First-principles data

With r2SCAN+rVV10, we obtain for melt-quenched amorphous SnGeSe (atomic ratio Sn:Ge:Se = 9:36:55) (remark: a learned potential made the glass) a density of 4.804 g/cm³, a Young's modulus of 23.2 GPa, a mean coordination of 2.88, a mean bond length of 2.517 Å and a formation energy of -0.197 eV/atom. With DFT (r2SCAN), we obtain for a-FeCoB (atomic ratio Fe:Co:B = 74:12:14) (remark: a learned potential made the glass) a density of 7.576 g/cm³, a mean coordination of 12.5, a mean bond length of 2.504 Å and a formation energy of 0.0478 eV/atom. Calculations on a-WIrPt (atomic ratio W:Ir:Pt = 53:40:7) with DFT (r2SCAN) (remark: a learned potential made the glass) yield a density of 19.85 g/cm³, a mean coordination of 12.1, a mean bond length of 2.797 Å and a formation energy of 0.0537 eV/atom. Calculations on melt-quenched amorphous SiN1.174 (3.144 g/cm3) with r2SCAN with HSE06's shift (remark: a learned potential made the glass; this method failed a lab check: refractive index) yield a refractive index at 633 nm of 2.340. Calculations on melt-quenched amorphous Si–O–N (35 at.% Si, 55.3 at.% O and 9.8 at.% N) with r2SCAN+rVV10 (remark: a learned potential made the glass) yield a density of 2.413 g/cm³, a Young's modulus of 96.5 GPa, a mean coordination of the cations of 3.99, a mean bond length of 1.646 Å and a formation energy of -2.60 eV/atom. With r2SCAN with HSE06's shift, we obtain for amorphous Zn75W14In11 oxide (remark: a learned potential made the glass) a refractive index at 633 nm of 2.052. Calculations on melt-quenched amorphous Si–Zr–Ca–O–N (29.3 at.% Si, 9 at.% Zr, 2.4 at.% Ca, 19.5 at.% O and 39.7 at.% N) with r2SCAN+rVV10 (remark: a learned potential made the glass) yield a density of 3.555 g/cm³, a Young's modulus of 171 GPa, a mean coordination of the cations of 4.57, a mean bond length of 1.910 Å and a formation energy of -1.82 eV/atom. Calculations on amorphous Si45Y31Al24 oxynitride with 30% N with r2SCAN with HSE06's shift (remark: a learned potential made the glass) yield a calculated Tauc gap of 4.95 eV and a refractive index at 633 nm of 1.865. Calculations on melt-quenched amorphous AsSbSe (atomic ratio As:Sb:Se = 17:50:33) with r2SCAN with HSE06's shift (remark: a learned potential made the glass; this method failed a lab check: Tauc gap, between like materials) yield a calculated Tauc gap of 0.579 eV. With r2SCAN+D3, we obtain for melt-quenched amorphous SiAsSe (atomic ratio Si:As:Se = 20:24:56) (remark: a learned potential made the glass) a formation energy of -0.216 eV/atom. Calculations on melt-quenched amorphous GaGeAsSe (atomic ratio Ga:Ge:As:Se = 20:25:6:49) with r2SCAN+rVV10 (remark: a learned potential made the glass) yield a density of 4.789 g/cm³, a Young's modulus of 34.9 GPa, a mean coordination of 3.16, a mean bond length of 2.471 Å and a formation energy of -0.309 eV/atom. Calculations on melt-quenched amorphous AsTeSe (atomic ratio As:Te:Se = 5:25:70) with r2SCAN with HSE06's shift (remark: a learned potential made the glass) yield a refractive index at 1550 nm of 3.303. Calculations on melt-quenched amorphous SbTeS (atomic ratio Sb:Te:S = 5:45:50) with r2SCAN with HSE06's shift (remark: a learned potential made the glass) yield a refractive index at 1550 nm of 3.855. With r2SCAN with HSE06's shift, we obtain for melt-quenched amorphous GeSiTeSe (atomic ratio Ge:Si:Te:Se = 33:17:20:30) (remark: a learned potential made the glass; this method failed a lab check: Tauc gap, between like materials) a calculated Tauc gap of 0.883 eV. Calculations on melt-quenched amorphous La–Nb–Si–Bi–O (18 at.% La, 6.8 at.% Nb, 6.1 at.% Si, 5 at.% Bi and 64 at.% O) with DFT (r2SCAN) (remark: a learned potential made the glass) yield a static dielectric constant of 19.8. With r2SCAN+rVV10, we obtain for melt-quenched amorphous Zn–W–Si–Sn–O (19 at.% Zn, 7.4 at.% W, 7.1 at.% Si, 3.7 at.% Sn and 62.8 at.% O) (remark: a learned potential made the glass) a density of 5.352 g/cm³, a Young's modulus of 64.6 GPa, a mean coordination of the cations of 4.58, a mean bond length of 1.901 Å and a formation energy of -2.09 eV/atom. With DFT (r2SCAN), we obtain for melt-quenched amorphous GeSeS (atomic ratio Ge:Se:S = 32:63:5) (remark: a learned potential made the glass) a static dielectric constant of 7.98. With DFT (r2SCAN), we obtain for a-FeNbB (atomic ratio Fe:Nb:B = 64:10:26) (remark: a learned potential made the glass) a density of 7.372 g/cm³, a mean coordination of 11.9, a mean bond length of 2.480 Å and a formation energy of -0.0151 eV/atom. Calculations on melt-quenched amorphous Si–Al–Ca–O–N (19.2 at.% Si, 12.5 at.% Al, 10 at.% Ca, 40.8 at.% O and 17.5 at.% N) with r2SCAN+rVV10 (remark: a learned potential made the glass) yield a density of 2.883 g/cm³, a Young's modulus of 120 GPa, a mean coordination of the cations of 4.62, a mean bond length of 1.968 Å and a formation energy of -2.56 eV/atom. Calculations on melt-quenched amorphous Zn–Ge–W–O (24.6 at.% Zn, 12.1 at.% Ge, 3.6 at.% W and 59.7 at.% O) with r2SCAN+rVV10 (remark: a learned potential made the glass) yield a density of 5.411 g/cm³, a Young's modulus of 78.9 GPa, a mean coordination of the cations of 4.46, a mean bond length of 1.915 Å and a formation energy of -1.75 eV/atom. With DFT (r2SCAN), we obtain for a-CaZrMg (atomic ratio Ca:Zr:Mg = 70:22:8) (remark: a learned potential made the glass) a density of 2.237 g/cm³, a mean coordination of 12.3, a mean bond length of 3.729 Å and a formation energy of 0.154 eV/atom. With DFT (r2SCAN), we obtain for amorphous Si35Ta35La30 oxide (remark: a learned potential made the glass) a formation energy of -3.195 eV/atom. With DFT (r2SCAN), we obtain for a-TiZrCa (atomic ratio Ti:Zr:Ca = 42:32:26) (remark: a learned potential made the glass) a density of 3.917 g/cm³, a mean coordination of 12.0, a mean bond length of 3.247 Å and a formation energy of 0.249 eV/atom. Calculations on melt-quenched amorphous GeTeSe (atomic ratio Ge:Te:Se = 36:32:32) with r2SCAN with HSE06's shift (remark: a learned potential made the glass) yield a refractive index at 1550 nm of 3.308.